Formula	Symmetry	System	Theory	Remark	Fermi-contact hyperfine coupling a for silicon-29 [MHz]	b(²⁹Si) (A∥ = a + 2b) [MHz]
β-silicon nitride	-	Si-on-N antisite adjacent to Ti replacing Si (SiN–TiSi), charge +3, spin 1, on the N site with 3 Si at a mean 1.74 Å, about Cs symmetry, nucleus: Si with 4 N at 1.70 to 1.79 Å, 3.13 Å from the atom with the most spin, mean of 2 alike	HSE06 hybrid DFT	the isotropic part lacks core polarization	-2.03	-0.45
HZO	Pc, no. 7	Si replacing Hf adjacent to a H interstitial defect (Si_Hf–H_i), polar orthorhombic phase, Hf and Zr in alternate (001) planes, charge 0, spin 1/2, about C1 symmetry, nucleus: Si with 3 O at 1.64 to 1.66 Å, part of the defect and with the most spin	r2SCAN on HSE06 geometries	this charge is never the stable one; the isotropic part lacks core polarization	-1080	-55.4
4H-silicon carbide	-	Ag replacing Si (AgSi), 4H polytype, charge -1, spin 1, on the hexagonal site of Si, about C3v symmetry, nucleus: Si with 4 C at 1.81 to 1.90 Å, 3.31 Å from the atom with the most spin, mean of 3 alike	HSE06 hybrid DFT	the isotropic part lacks core polarization	-4.25	-0.47
diamond cubic silicon	Fd-3m, no. 227	substitutional Ga dopant adjacent to a Mn interstitial defect (Ga_Si–Mn_i), charge +1, spin 5/2, about C3v symmetry, nucleus: Si with 4 Si at 2.34 to 2.36 Å, 4.86 Å from the atom with the most spin, mean of 3 alike	HSE06 hybrid DFT	the isotropic part lacks core polarization	-3.91	-0.75